Calculated properties

MACE-MPA-0 (machine-learned potential) gives Co substituting for Fe in Nb2V3Fe (R-3m) (1 in 4) a ΔE_sub of -0.04 eV.
DFT-PBEsol gives CdZn3Se2Te2 (Cm) a vt (polycrystal) of 1.959 km/s and a ΘD (elastic) of 219.1 K.
HISS gives a sheet of SrBiSe2F (P4/nmm) (2 layers) a VBM depth below vacuum of 5.61 eV.
DFT-HSE06 gives the (10-10) face of Ga6Cu3La2 (P-62m) (film 6.6 angstroms in thickness) a calculated energy band gap of 0.00 eV.
AM05 predicts that a Cd substitutional on Mn (Cd_Mn) in Ni3Mn (P6_3/mmc) (1 of 6 replaced) (remark: doubtful: it includes the strain energy of another functional's geometry) has a ΔE_sub of 0.81 eV.
DFT-r2SCAN gives Bi2SSe2 (Pnma) a calculated energy band gap of 1.35 eV.
DFT-PBEsol gives a Cu substitutional on Cd (Cu_Cd) in cadmium indate (I4_1/amd) (1 of 4 replaced) a ΔE_sub of 2.37 eV.
DFT-HSE06 gives ordered Mg0.5Hg0.5S (I-42d) a calculated largest Eg near the Fermi energy of 2.260 eV and a calculated HOMO-LUMO gap of 2.260 eV.
DFT-r2SCAN predicts that the (110) face of AgAuScY (P4mm) (film 9.7 angstroms in thickness) has a workfunction of 3.42 eV.
MS0 predicts that a W substitutional on Nb (W_Nb) in NbTa2CN2 (P3m1) (1 of 4 replaced) (remark: doubtful: it includes the strain energy of another functional's geometry) has a ΔE_sub of 0.73 eV.
r2SCAN+SOC gives a neutral Mg vacancy in BaMg2Bi2 (I4/mmm) (45-atom cell, from the pure elements) (remark: doubtful) a formation enthalpy of 1.16 eV.
DFT-PBEsol gives ordered SnSe0.5Te0.5 (I4_1/amd) an optical reflectivity at a wavelength of 589 nm of 72.64 %, a refractive index at 589 nm of 3.465, a refractive index at 193 nm of 1.375 and a k at 193 nm of 1.999.